First-principles data

## Tl3Nd2YTe6 (space group C2/m, #12)
r²SCAN+rVV10 results
principal EFG component V_zz at the Y site: -0.79 ×10²¹ V/m²
yttrium electric field gradient (EFG) asymmetry parameter: 0.46

## Sr2PtCuIn4 (space group Amm2, #38)
r²SCAN results
principal EFG component V_zz at the Cu site: -1.13 ×10²¹ V/m²
copper electric field gradient (EFG) asymmetry parameter: 0.37
absolute value of eQV_zz/h at the copper nucleus: 6.02 MHz
position of the highest-frequency peak in the copper NQR spectrum: 3.08 MHz

## RaSrPb2O6 (space group Pmc2_1, #26)
r²SCAN results
principal EFG component V_zz at the Pb site: 2.27 ×10²¹ V/m²
lead electric field gradient (EFG) asymmetry parameter: 0.51

## La2Rh4Sb3As (space group P-4m2, #115)
r²SCAN results
principal EFG component V_zz at the La site: -1.31 ×10²¹ V/m²
lanthanum electric field gradient (EFG) asymmetry parameter: 0.33
absolute value of eQV_zz/h at the lanthanum nucleus: 6.52 MHz
position of the highest-frequency peak in the lanthanum NQR spectrum: 1.38 MHz
principal EFG component V_zz at the As site: -8.76 ×10²¹ V/m²
arsenic electric field gradient (EFG) asymmetry parameter: 0.00